Simulation summary

Crystal; System; Theory; Remark; Energy of the segregated solute minus that of the solute on a substitutional site in bulk Ir [eV]
Sn at the Ir(111)/TiN(111) coincidence interface with N-terminated TiN; most compressed Ir site substituted (one solute per 1.02 nm²), 16:13 commensurate cells, misorientation 13.9°, TiN strains 0.8% and 0.8%; DFT-r2SCAN; "not checked against measurements; an idealized interface, with no sites tried inside the TiN"; -0.51